AgCuSb [I4/mmm], (100) surface, 8.3 Å film
functional: r2SCAN meta-GGA
density of states within about 0.2 eV of the Fermi level: 0.360 states/eV per atom

F1 H1 Mg4 N2 [#74]
functional: GGA-PBEsol
onset of strong absorption (10 per μm): 3.517 eV
reflectance at 589 nm: 15.87 %
refractive index at 589 nm: 2.322
extinction coefficient at 589 nm: 0.064
refractive index at 193 nm: 1.957
extinction coefficient at 193 nm: 1.129

Y3Pd2 [P4/mbm], (100) surface, 7.7 Å film
functional: r2SCAN meta-GGA
work function: 3.22 eV

La3ZnO [Imma], neutral O vacancy, 30-atom cell, from the pure elements
functional: GGA-PBEsol
formation energy: 6.75 eV

Co1 Si1 Zr1 [#129], As at the Si position (AsSi), on 1 of 8 sublattice sites
functional: PET-OMat-S (machine-learned potential)
substitution energy: 0.02 eV

Si2 Ta1 [#153], Ag at the Ta position (AgTa), on 1 of 9 sublattice sites
functional: HSE06 hybrid DFT
remark: doubtful: it includes the strain energy of another functional's geometry
substitution energy: 4.36 eV

Ga1 In1 P2 [#166], Hg at the In position (HgIn), on 1 of 8 sublattice sites
functional: r2SCAN meta-GGA
remark: doubtful: the moment doesn't fit the electron count, so bands are partly filled on this k-mesh
net spin moment of the cell: 0.556 μB
largest spin moment on one atom: 0.056 μB

In5 Pd6 Zn1 [#12], Ag at the Pd position (AgPd) (next to 7 In, 6 Pd and 1 Zn), on 1 of 12 sublattice sites
functional: r2SCAN+rVV10
density of states within about 0.4 eV of the Fermi level: 0.302 states/eV per atom

Pd3AuCu [C2/c]
functional: MS-PBEl
density of states within about 0.2 eV of the Fermi level: 1.049 states/eV per atom

(001)-oriented Pt4 Rh4 W1 surface [#139], 7.8 Å slab
functional: GGA-PBEsol
density of states within about 0.2 eV of the Fermi level: 1.134 states/eV per atom

Se1 Te3 W2 [#6], two-dimensional crystal, 2L
functional: rVV10
calculated band gap: 0.00 eV

(100)-oriented Ta1 Ti3 surface [#44], 4.2 Å slab
functional: rev-vdW-DF2
density of states within about 0.2 eV of the Fermi level: 1.540 states/eV per atom

(110)-oriented Mo1 Pd1 Ti2 surface [#225], 6.6 Å slab
functional: r2SCAN meta-GGA
density of states within about 0.2 eV of the Fermi level: 0.879 states/eV per atom

Fe1 Ni5 Pd2 [#139]
functional: HSE12s
density of states within about 0.2 eV of the Fermi level: 0.335 states/eV per atom
spin polarisation near the Fermi level: -36.81 %

β-Nb2C, Ti at the Nb position (TiNb), on 1 of 18 sublattice sites
functional: r2SCAN meta-GGA
density of states within about 0.4 eV of the Fermi level: 0.489 states/eV per atom

Hf7 In4 Nb1 [#8]
functional: r2SCAN meta-GGA
bulk modulus: 115 GPa

Co3 Ir3 Ta1 W1 [#38]
functional: r2SCAN meta-GGA
lattice constant a: 4.316 Å
lattice constant b: 5.404 Å
lattice constant c: 9.210 Å
density: 17.29 g/cm³
mean distance to the nearest neighbour: 2.601 Å
mean distance from W to its 12 nearest neighbours: 2.674 Å

chalcopyrite AgAlS2 [#122], Na at the Ag position (NaAg), on 1 of 10 sublattice sites
functional: r2SCAN+D3(BJ)
remark: doubtful: it includes the strain energy of another functional's geometry
substitution energy: -1.96 eV

(100)-oriented Be3 O4 Zn1 surface [#121], 6.0 Å slab
functional: GGA-PBEsol
ionization potential: 6.72 eV

Cu1 Ga3 Gd1 [#107]
functional: GGA-PBEsol
magnetic moment: 1.40 μB/atom

Ir2 Pd1 Zr1 [#123], Sc at the Zr position (ScZr), on 1 of 8 sublattice sites
functional: r2SCAN meta-GGA
lattice constant a: 3.986 Å
lattice constant c: 3.915 Å
mean distance from the doped site to its 12 nearest neighbours: 2.797 Å
change in volume per atom: -0.349 %

ThCr2Si2-type SrCo2Si2 [#139], neutral Co-site vacancy (VCo), 25-atom supercell, referenced to the pure elements
functional: GGA-PBEsol
formation energy: 1.54 eV

Ge3 Se1 Sn2 Te4 [#160]
functional: HSE06 hybrid DFT
formation energy: -0.16 eV/atom

Te3 Zr1, neutral Zr-site vacancy (VZr) in a sheet, 32-atom supercell, Te-rich conditions
functional: GGA-PBEsol
formation energy: 1.54 eV